Computed values

Compound & Symmetry & Case & measured & Method & Remark & Result \\
\hline
substitutional N at the O site in a-InGaZnO with In:Ga:Zn = 1:2:1 & - & O site with bonds to Ga (1.85, 1.86 Å) and In (2.22 Å) before defect formation, ε_F at the CBM, μ = ½E(N₂) and ½E(O₂) & - & HISS & a learned potential made the glass; not checked against measurements, and a related check on crystals missed; a single hole may be bound too weakly; one site in one model & formation energy (charge 0) 4.71 eV \\
wurtzite Al0.67Sc0.33N with Be on 8.33% of the cation sites and O on 8.33% of the anion sites & - & stress-free, one quasi-random Al28Sc16Be4N44O4 cell & - & DFT (PBEsol) & - & longitudinal sound speed along c at open circuit 8.06 km/s \\
LuPt & Pnma & r2SCAN structure, axes b < c < a & - & r²SCAN + Boltzmann transport with a constant relaxation time & this method missed its lab check on Hall coefficients for a constant mean free path; a component's sign depends on the scattering that is assumed & ordinary weak-field Hall coefficient at 295 K (negative if electron-like) (field along a) 0.655 ×10⁻¹⁰ m³/C; ordinary weak-field Hall coefficient at 295 K (negative if electron-like) (field along b) 1.15 ×10⁻¹⁰ m³/C; ordinary weak-field Hall coefficient at 295 K (negative if electron-like) (field along c) 1.60 ×10⁻¹⁰ m³/C; ordinary weak-field Hall coefficient at 295 K (negative if electron-like) (averaged over directions) 1.14 ×10⁻¹⁰ m³/C \\
Si & - & Sr substitutional & - & r²SCAN with HSE06 band edges & - & lowest stable charge -1 e \\
amorphous indium gallium oxide (In:Ga = 1:5 in atomic ratio) with interstitial hydrogen & - & 180-atom model no. 4, E_F = E_CBM, chemical potential from ½H₂ & - & r2SCAN meta-GGA & a learned potential made the glass; the activation energy is too high, to judge by measurements & lowest formation energy plus long-range migration barrier (charge +1) 0.70 eV \\
the reaction OSiO* → SiO* + O* on Rh(111) & - & - & - & RPBE//rev-vdW-DF2 & not checked against measurements & reaction energy (each species adsorbed separately) -0.19 eV \\
polar orthorhombic (Pca21) ZrO2 with Ba on 9.38% of the cation sites and compensating vacancies on 4.69% of the O sites & - & stress-free, one quasi-random Zr29Ba3O61 cell, uniform polarization reversal with oxygen crossing the cation planes, through Pbcm & - & r2SCAN meta-GGA & the same calculation in r2SCAN+rVV10 missed its lab check; the polar phase is strongly distorted; includes an atom's hop to another site; real films switch at far lower fields & intrinsic coercive field from the path's steepest slope (forward) 19.5 MV/cm; intrinsic coercive field from the path's steepest slope (backward) 13.6 MV/cm \\
N_O in a-InGaZnO₄ & - & oxygen position formerly bound to one gallium (1.82 Å) and two indium atoms (2.10, 2.11 Å) & - & HISS & a learned potential made the glass; not checked against measurements, and a related check on crystals missed; one site in one model & transition level below conduction band (+1/-1) 1.24 eV; transition level above valence band (+1/-1) 2.02 eV \\
elementary step IrH(PF₃)₄* → Ir(PF₃)₄* + H* on the Si-terminated (011) surface of IrSi (axes b < a < c) & - & - & - & harmonic transition-state theory on RPBE//rev-vdW-DF2 & the barrier may be too low, as DFT didn't follow the whole path; the reactant is unbound in this method, so this means little & log10 of the forward rate constant in s⁻¹ (200 °C) 7.7; log10 of the forward rate constant in s⁻¹ (300 °C) 8.6; log10 of the forward rate constant in s⁻¹ (400 °C) 9.2 \\
SiCl3CH3 adsorbed on Si-terminated CoSi2(111) & - & - & - & rev-vdW-DF2 & this method missed its lab check & adsorption energy (negative if bound) -0.41 eV; formation energy (against CH4(g), SiH4(g), HCl(g) and H2(g)) -2.79 eV \\
gaseous NbCl4(hmds) & - & hmds: bis(trimethylsilyl)amido & - & PBE0-D3(BJ) & - & dipole moment 5.42 D; HOMO energy -8.04 eV; theoretical HOMO-LUMO gap 4.53 eV; zero-point energy 619.7 kJ/mol; standard entropy at 298 K 663 J/(mol K); harmonic wavenumber of the strongest infrared band 910 cm-1 \\
interstitial H near the interface of pseudomorphic Al0.25Ga0.75N on GaN(0001) & - & 5.2 Å into the Al0.25Ga0.75N from interface 2, the N face, (000-1), of GaN against Al0.25Ga0.75N, bonded to 1 Ga + 1 N at charge +1, bonded to 3 Ga at charge -1 & - & r2SCAN meta-GGA & one site in one model; one charge is only metastable; the same calculation in HSE06 missed its lab check & transition level above valence band of GaN (+1/0) 2.93 eV \\
α-Al₂O₃ (0001) (hydroxylated, bridging OH: 15.3 nm⁻²) & - & C atom (bonded to H, O and 2 C; one of 4 alike) of intact adsorbed Hf(OiPr)4, coverage 0.73 × 10¹⁴ cm⁻² & - & r²SCAN ΔSCF on r²SCAN+rVV10 geometries & not checked against measurements & core-level C 1s binding-energy shift (relative to C bonded to H, O and 2 C in gaseous Hf(OiPr)4) -0.93 eV; initial-state part of the C 1s shift (relative to C bonded to H, O and 2 C in gaseous Hf(OiPr)4) -0.10 eV; final-state (screening) part of the C 1s shift (relative to C bonded to H, O and 2 C in gaseous Hf(OiPr)4) -0.83 eV \\
gaseous GeMe2Br2 & - & name: dibromodimethylgermane & - & ωB97M-V//ωB97X-D3(BJ) & - & change in the cation's energy on relaxing from the neutral's geometry -0.75 eV \\
Ta₂N & P-3m1, no. 164 & - & a = 3.048, c = 4.918 Å (Mo2C type, pseudohexagonal) & DFT (PBEsol) & - & lattice constant a 3.078 Å; lattice constant c 4.8244 Å \\
1,3-dimethylimidazol-2-ylidene adsorbed on Si0.5Ge0.5(100)-(2×1), with one H on each dimer atom & - & coverage 0.82 per nm², reacted: C5H9N2 (with H from the surface, unbound) & - & ωB97M-V//r²SCAN+rVV10 & not checked against measurements; one random arrangement of the alloy; other products may be lower & reactive adsorption energy from the gas (negative if exothermic) -0.86 eV \\